wurtzite BAs (biaxially strained by -1.2% in the (0001) plane) was studied in DFT-PBEsol, where its minimum optical phonon frequency ω_min at the Γ point (imaginary modes negative) equals 130.7 cm^-1 and its average electronic part of the relative permittivity equals 9.668. trigonal Bi2AlN3 (P-3m1) (external pressure of 3 GPa) was studied in DFT-PBEsol, where its minimum optical phonon frequency ω_min at the Γ point (imaginary modes negative) equals 62.59 cm^-1. Within PET-OMat-S (machine-learned potential), orthorhombic PbSnSTe (Pmmn) (+2.4% uniaxial strain parallel to [001]) is found to have a minimum optical phonon frequency ω_min at the Γ point (imaginary modes negative) of -40.09 cm^-1. rhombohedral H2HfWO6 (R-3) was studied in DFT (r2SCAN), where its minimum optical phonon frequency ω_min at the Γ point (imaginary modes negative) equals -1528 cm^-1. orthorhombic NbAl (Cmmm) was studied in rev-vdW-DF2, where its minimum optical phonon frequency ω_min at the Γ point (imaginary modes negative) equals 160.6 cm^-1. In2Ga2SeTe3 (Fmm2) was studied in PET-MAD-S 1.6 (machine-learned potential), where its minimum optical phonon frequency ω_min at the Γ point (imaginary modes negative) equals -33.63 cm^-1. Within rVV10, tetragonal MgSn3O4 (P4mm) is found to have a minimum optical phonon frequency ω_min at the Γ point (imaginary modes negative) of 32.74 cm^-1. Within bond-order (force field), Cd2ZnTe3 (Imm2) (-1% biaxial strain in the (010) plane) is found to have a minimum optical phonon frequency ω_min at the Γ point (imaginary modes negative) of 60.96 cm^-1.